1. GaAs, H-Sn pair (H_i–Sn_Ga), charge +1, spin 1/2, about C3v symmetry, nucleus: As with 3 Ga at 2.47 Å and 1 Sn at 2.60 Å, 2.6 Å from the atom with the most spin, mean of 3 alike: HSE06 (remark: this charge is never the stable one; the isotropic part lacks core polarization; in a test radical the isotropic part was over 25% off the all-electron value) ⁷⁵As principal hyperfine coupling constant of smallest magnitude -1.11 MHz, intermediate-magnitude principal value of the ⁷⁵As hyperfine tensor 3.56 MHz, ⁷⁵As A-tensor principal value A_3 (ordered by increasing magnitude) 82.7 MHz